Q: What does DFT-PBEsol give for Li3Ag3In2 in R3m?
A: The ratio of the resistivity along the least conductive direction to that along the most conductive is 1.19, the electrical resistivity due to phonon scattering at 300 K along the least resistive direction is 9.29 micro-ohm cm, the square-wire resistivity ρ (w = 8 nm, T = 300 K) is 20.8 micro-ohm cm, the electron mean free time in the Drude model at 300 K is 9.7 fs, the DFT-PBEsol intraband plasma frequency is 7.15 eV and the resistivity due to phonon scattering at 77 K, calculated with Ziman's formula is 1.96 micro-ohm cm.

Task: estimate the DFT-PBEsol result for ThPt2 in I4/mmm.
Answer: ratio of the resistivity along the least conductive direction to that along the most conductive 1.53, electrical resistivity due to phonon scattering at 300 K along the least resistive direction 5.19 micro-ohm cm, square-wire resistivity ρ (w = 8 nm, T = 300 K) 18.5 micro-ohm cm, electron mean free time in the Drude model at 300 K 31.5 fs, DFT-PBEsol intraband plasma frequency 5.14 eV and resistivity due to phonon scattering at 77 K, calculated with Ziman's formula 1.17 micro-ohm cm

Q: What does DFT-PBEsol give for rock-salt LuS in Fm-3m?
A: The ratio of the resistivity along the least conductive direction to that along the most conductive is 1.00, the electrical resistivity due to phonon scattering at 300 K along the least resistive direction is 19.58 micro-ohm cm, the square-wire resistivity ρ (w = 8 nm, T = 300 K) is 26.9 micro-ohm cm, the electron mean free time in the Drude model at 300 K is 4.5 fs, the DFT-PBEsol intraband plasma frequency is 7.43 eV and the resistivity due to phonon scattering at 77 K, calculated with Ziman's formula is 3.91 micro-ohm cm.

Q: What does DFT-PBEsol give for BaPtAs2 in Cmcm?
A: The ratio of the resistivity along the least conductive direction to that along the most conductive is 4.00, the electrical resistivity due to phonon scattering at 300 K along the least resistive direction is 22.62 micro-ohm cm, the square-wire resistivity ρ (w = 8 nm, T = 300 K) is 32.7 micro-ohm cm, the electron mean free time in the Drude model at 300 K is 9.2 fs, the DFT-PBEsol intraband plasma frequency is 4.03 eV and the resistivity due to phonon scattering at 77 K, calculated with Ziman's formula is 6.29 micro-ohm cm.

Task: estimate the DFT-PBEsol result for Y2CuGa3 in P3m1.
Answer: ratio of the resistivity along the least conductive direction to that along the most conductive 4.28, electrical resistivity due to phonon scattering at 300 K along the least resistive direction 22.28 micro-ohm cm, square-wire resistivity ρ (w = 8 nm, T = 300 K) 46.3 micro-ohm cm, electron mean free time in the Drude model at 300 K 22.7 fs, DFT-PBEsol intraband plasma frequency 2.68 eV and resistivity due to phonon scattering at 77 K, calculated with Ziman's formula 4.96 micro-ohm cm

Task: estimate the DFT-PBEsol result for theta-CuGa2 in P4/mmm.
Answer: ratio of the resistivity along the least conductive direction to that along the most conductive 1.34, electrical resistivity due to phonon scattering at 300 K along the least resistive direction 6.46 micro-ohm cm, square-wire resistivity ρ (w = 8 nm, T = 300 K) 13.9 micro-ohm cm, electron mean free time in the Drude model at 300 K 11.0 fs, DFT-PBEsol intraband plasma frequency 7.92 eV and resistivity due to phonon scattering at 77 K, calculated with Ziman's formula 1.27 micro-ohm cm

Q: What does DFT-PBEsol give for SrHfP2 in R-3m?
A: The ratio of the resistivity along the least conductive direction to that along the most conductive is 1.27, the electrical resistivity due to phonon scattering at 300 K along the least resistive direction is 29.45 micro-ohm cm and the square-wire resistivity ρ (w = 8 nm, T = 300 K) is 82.1 micro-ohm cm.

Task: estimate the DFT-PBEsol result for L21 Ru2VGa.
Answer: ratio of the resistivity along the least conductive direction to that along the most conductive 1.00, electrical resistivity due to phonon scattering at 300 K along the least resistive direction 23.13 micro-ohm cm, square-wire resistivity ρ (w = 8 nm, T = 300 K) 54.8 micro-ohm cm, electron mean free time in the Drude model at 300 K 28.4 fs, DFT-PBEsol intraband plasma frequency 2.73 eV and resistivity due to phonon scattering at 77 K, calculated with Ziman's formula 2.81 micro-ohm cm

Q: What does DFT-PBEsol give for LaNi3Rh2 in Cmmm?
A: The ratio of the resistivity along the least conductive direction to that along the most conductive is 1.16, the electrical resistivity due to phonon scattering at 300 K along the least resistive direction is 24.15 micro-ohm cm, the square-wire resistivity ρ (w = 8 nm, T = 300 K) is 31.3 micro-ohm cm, the electron mean free time in the Drude model at 300 K is 11.0 fs, the DFT-PBEsol intraband plasma frequency is 4.19 eV and the resistivity due to phonon scattering at 77 K, calculated with Ziman's formula is 4.22 micro-ohm cm.

Q: What does DFT-PBEsol give for Pd3PtAl3Si in R3?
A: The ratio of the resistivity along the least conductive direction to that along the most conductive is 1.22, the electrical resistivity due to phonon scattering at 300 K along the least resistive direction is 16.11 micro-ohm cm, the square-wire resistivity ρ (w = 8 nm, T = 300 K) is 30.4 micro-ohm cm, the electron mean free time in the Drude model at 300 K is 14.5 fs, the DFT-PBEsol intraband plasma frequency is 4.28 eV and the resistivity due to phonon scattering at 77 K, calculated with Ziman's formula is 2.93 micro-ohm cm.

Task: estimate the DFT-PBEsol result for Li3Al2 in R-3m.
Answer: ratio of the resistivity along the least conductive direction to that along the most conductive 1.29, electrical resistivity due to phonon scattering at 300 K along the least resistive direction 9.09 micro-ohm cm, square-wire resistivity ρ (w = 8 nm, T = 300 K) 26.4 micro-ohm cm, electron mean free time in the Drude model at 300 K 17.6 fs, DFT-PBEsol intraband plasma frequency 5.33 eV and resistivity due to phonon scattering at 77 K, calculated with Ziman's formula 0.96 micro-ohm cm

Task: estimate the DFT-PBEsol result for gamma-TiAl in P4/mmm.
Answer: ratio of the resistivity along the least conductive direction to that along the most conductive 1.80, electrical resistivity due to phonon scattering at 300 K along the least resistive direction 16.43 micro-ohm cm, square-wire resistivity ρ (w = 8 nm, T = 300 K) 24.3 micro-ohm cm and density × phonon-limited electrical resistivity at 300 K 74.7 μΩ cm g/cm³